| Compound | Symmetry | Case | Method | Result |
|---|---|---|---|---|
| wurtzite aluminium phosphide | P6₃mc, No. 186 | (0001)-plane biaxial strain: -0.8% | AM05 | E_strained − E_unstrained 1.557 meV/atom; half-trace of the in-plane stress tensor (compression negative) -1.539 GPa |
| Na₂ScO₆I | R3̄, No. 148 | - | GGA-PBEsol | atomic volume 11.7 Å³/atom |
| CaMg₃PAsI₂ | Pm, No. 6 | - | GGA-PBEsol | mean separation ⟨d⟩ between calcium and its 3 closest neighbors 2.845 angstrom; mean separation ⟨d⟩ between magnesium and its 3 closest neighbors 2.617 angstrom |
| Ga₃AlBP₅ | R3m, No. 160 | - | HSE06 hybrid DFT | calculated lowest direct band-gap energy E_dir 1.546 eV |